r²SCAN on r²SCAN+rVV10 geometries gives the reaction Si-OH + NH3 → Si-NH2 + H2O of one molecule with one Si-OH bond in amorphous SiO2 with one OH group per six Si atoms (Si36O75H6 model) (at one 1.62 Å bond picked for a low product, with the attacked Si bonded to 4 O, and the leaving O to 1 H and 1 Si at an angle of 114° to the bond) (remark: not checked against measurements; the glass is a bond-switching model; other bonds change too) an initial-state energy (molecule next to the bond) referenced to the free gas and the bare glass of -0.32 eV.
r²SCAN-D4/SMD//B3LYP-D4 gives acidic Sn–N hydrolysis of Sn(OH)3-NHSn(OH)3 (oxidized Sn nitride surface cluster) with H3O⁺(aq) (3 further explicit waters, etchant at 1 mol/L, hydrolysis) (remark: this method missed its lab check; the change with temperature is unreliable; rough, as its top isn't a saddle; the metal has fewer neighbors than in many solids, so may react far more easily than its film; the metal may hold too few waters; ωB97M-V's barriers on metals are below measured ones; forms with a further bridge, which can be much lower, were left out) a log10 of the Eyring rate constant per bond (s⁻¹) at 80 °C and 1 M etchant of 4.8 and a log10 of the Eyring rate constant per bond (s⁻¹) at 160 °C and 1 M etchant of 6.4.